According to MACE-MPA-0 (machine-learned potential), LaRu₃Si₂ (P6/mmm, hexagonal) (uniaxial [0001] strain of +3%, laterally clamped) has a strain energy of 9.847 meV/atom and a uniaxial tensile stress (negative in compression) of 5.934 GPa.
At the MACE-MPA-0 (machine-learned potential) level, Cr₂P₄PdRu (P3̄m1, trigonal) (-2.4% (0001) biaxial strain) shows a strain energy of 10.43 meV/atom and a ⟨σ∥⟩ (tension positive) of -5.095 GPa.
According to PBE, HfO₈Si₂Zr (I4̄m2, tetragonal) (uniaxial strain ε = +2% along [001]) has a strain energy of 4.469 meV/atom and a uniaxial tensile stress (negative in compression) of 6.518 GPa.
According to PBEsol, novgorodovaite (CaCH₂O₃Cl) (-1% (001) biaxial strain) has a strain energy of 1.297 meV/atom and a ⟨σ∥⟩ (tension positive) of -1.530 GPa.